Computed values

crystal, symmetry, case, functional, remark, electron affinity [eV]
calcium nitride (Ca3N2), P-3m1, "(11-20)-oriented surface, 7.7 Å thick", HSE06 hybrid DFT, -, 1.8
ZrSnS2Se2, Pmn21, "sheet, 2 layers", HISS, doubtful, 6.1
La2GeS5, Pbam, "(100)-oriented surface, 3.9 Å thick", DFT (PBEsol), -, 5.2
BaScAuTe3, P2_1/m, "(001)-oriented surface, 9.6 Å thick", DFT (PBEsol), -, 4.2